M-phase (P21/c) ZrO2 (001) film with 6 layers of metal ions and vacuum on both sides, surface loading of 2 NH3 for every 27 Å² of each face
functional: one-shot HSE06 on r²SCAN+rVV10 orbitals and geometries
remark: not checked against measurements; the lowest empty level may be a vacuum state; sensitive to the arrangement of H; the k-mesh can miss a band edge
mean electron affinity of the two faces: 0.66 eV
calculated electronic band gap (counting any surface states): 4.50 eV

a free-standing (111) film of 5 cation layers cut from polar orthorhombic (Pca21) HfO2, polar axis c, 1×2 cell, with 3 × (F⁻ added on the positive face and O replaced by F on the negative face) per 90 Å² cell
functional: r²SCAN+rVV10
remark: not checked against measurements; the k-mesh can miss a band edge
EA (bulk band edge, positive polar face): 2.38 eV
depth of the bulk conduction band minimum below the vacuum level of the negative polar face: 1.66 eV

M-phase (P21/c) Hf0.5Zr0.5O2 (110) film with 12 layers of metal ions and vacuum on both sides, Hf and Zr ordered on alternating planes, unpassivated
functional: r²SCAN+rVV10
remark: not checked against measurements; the k-mesh can miss a band edge
depth of the bulk conduction band minimum below the higher of the two surface vacuum levels: 1.90 eV
electron affinity χ of the lower-E_vac face, referenced to the bulk conduction band minimum: 1.78 eV